Computed values

Q: What does rev-vdW-DF2 give for the band of the Si-O stretch of OH bonded to Si (mixed with the motion of the slab's own bonds; bend of OH bonded to Si; 2 modes per cell) at the reacting site before the step O-SiMe3* + ZnEt2 → O-ZnEt* + SiMe3Et (earlier: SiMe3(NMe2) binds at O-H and loses NMe2 as HNMe2) on α-cristobalite SiO2(101) surface with 4.9 single silanol groups per nm² (simulation cell of 1.6 nm²)?
A: The avg. bond length (stretching bonds) is 1.638 Å.